Calculated properties

We ran HSE06 on K$_{2}$BaSnI$_{6}$ (R3) (at 2 GPa) and found that its lattice constant a is 8.600 Å, its lattice constant c is 20.55 Å, its density is 4.147 g/cm³, its mean distance to the nearest neighbour is 3.190 Å, its shortest distance from I to its first shell of neighbours is 3.118 Å and its longest distance from I to its first shell of neighbours is 3.508 Å.
When LuZnGe (P63/mmc) (on the lattice of LaZnGe) is calculated with r2SCAN, the bulk modulus is 37 GPa.
We ran HISS on ScRhSnAl$_{4}$ (P4/mmm) (+1% biaxial strain in the (100) plane, other dimensions held) and found that its density of states within about 0.2 eV of the Fermi level is 0.239 states/eV per atom, its energy relative to the unstrained cell is 2.835 meV/atom and its mean in-plane stress, positive in tension is 2.548 GPa.
When Fe$_{2}$CoPt$_{2}$Ni$_{3}$ (Pmmm) is calculated with AM05, the magnetic moment is 1.29 μB per atom.
When Ni$_{2}$Cu (P-3m1) (+0.75% biaxial strain in the (0001) plane) is calculated with PBEsol, the orbital moment of the most magnetic element is 0.039 μB, the energy relative to the unstrained cell is 1.580 meV/atom and the mean in-plane stress, positive in tension is 3.045 GPa.
When MoPd$_{7}$ (I4/mmm) (-1.5% biaxial strain in the (100) plane) is calculated with MEAM (force field), the energy relative to the unstrained cell is 3.664 meV/atom and the mean in-plane stress, positive in tension is -2.760 GPa.
We ran SevenNet-0 (machine-learned potential) on Mn7Ru (I4/mmm) and found that its volume is 11.1 Å³ per atom.
We ran PBEsol on MgGaSiN$_{3}$ (Cc) and found that its volume is 10.9 Å³ per atom.
When WIr$_{8}$ (I4/mmm) is calculated with LDA (remark: doubtful: it includes the strain energy of another functional's geometry), the formation energy is -0.16 eV per atom.
We ran LDA on Pt$_{2}$Cu (Fd-3m) and found that its computed band gap is 0.00 eV.
When yuanjiangite (AuSn) (-0.75% uniaxial strain along [0001]) is calculated with AM05, the density of states within about 0.2 eV of the Fermi level is 0.329 states/eV per atom and the mean Fermi velocity is 11.74 10⁵ m/s.
We ran PBEsol on Y$_{6}$MoO$_{12}$ (R-3) and found that its volume is 13.2 Å³ per atom.
We ran SCAN on MgTiS$_{3}$ (C2/c) (remark: doubtful: it includes the strain energy of another functional's geometry) and found that its formation energy is -1.43 eV per atom.
We ran r2SCAN on Al2TiN3 (Cmmm) and found that its elastic Debye temperature is 1091 K.
When L12 FePd$_{3}$ (Pm-3m) (at 7.5 GPa) is calculated with r2SCAN-L, the volume is 14.1 Å³ per atom.
When Sr3Ru2O7 (I4/mmm) is calculated with PBEsol, the density of states within about 0.4 eV of the Fermi level is 0.472 states/eV per atom, the spin polarisation near the Fermi level is -14.17 % and the largest spin moment on one atom is 0.995 μB.